Simulation summary

According to GGA-PBEsol, SrMg2Sb2 (P-3m1) (on the lattice of CaMg2Sb2) has a direction-averaged hole mass m_h (harmonic mean) of 0.211 m₀.

At the GGA-PBEsol level, ordered Ga0.5Al0.5N (No. 160) shows a direction-averaged hole mass m_h (harmonic mean) of 0.502 m₀.

At the GGA-PBEsol level, TiSiC2 (No. 156) shows a direction-averaged hole mass m_h (harmonic mean) of 0.326 m₀, a polycrystalline shear modulus in the Voigt-Reuss-Hill approximation of 78.06 GPa, a Young's modulus (Voigt–Reuss–Hill average) of 204.6 GPa, a C11 of 347.5 GPa and a C12 of 131.5 GPa.

At the GLLB-SC level, ScAlN2 (P4/mmm) (-1% uniaxial strain along [110]) shows a direction-averaged hole mass m_h (harmonic mean) of 0.437 m₀.

At the LAK level, Na2O (Fm-3m) (-3% uniaxial strain along [001]) (remark: doubtful) shows a direction-averaged hole mass m_h (harmonic mean) of 1.714 m₀.

At the r2SCAN+rVV10 level, ordered Ga0.5Al0.5Sb (No. 122) shows a direction-averaged hole mass m_h (harmonic mean) of 0.140 m₀.

According to GGA-PBEsol, indium(III) phosphide (at 1.5 GPa) has a direction-averaged hole mass m_h (harmonic mean) of 0.127 m₀. Experimentally, InP (F-43m) at ambient pressure has a hole mass of 0.56 m_e (300 K).

At the GGA-PBEsol level, cubic lithium antimonide (under uniaxial strain of +0.8% in the [110] direction) shows a direction-averaged hole mass m_h (harmonic mean) of 0.272 m₀, a polycrystalline shear modulus in the Voigt-Reuss-Hill approximation of 27.39 GPa, a Young's modulus (Voigt–Reuss–Hill average) of 64.50 GPa, an E_strain of 0.195 meV per atom and an axial stress under uniaxial loading (tensile positive) of 0.498 GPa.

According to DFT-LDA, HfPtSi (No. 216) has a direction-averaged hole mass m_h (harmonic mean) of 0.440 m₀.

At the r²SCAN level, zinc(II) oxide (No. 216) (at 12 GPa) shows a direction-averaged hole mass m_h (harmonic mean) of 0.533 m₀. In the lab, ZnO (wurtzite, P63mc) at ambient pressure shows a hole mass of 0.59 m_e.

At the GGA-PBEsol level, aluminum nitride shows a direction-averaged hole mass m_h (harmonic mean) of 0.679 m₀.

At the AM05 level, BaMg2Sb2 (No. 164) (at 3 GPa) shows a direction-averaged hole mass m_h (harmonic mean) of 0.230 m₀.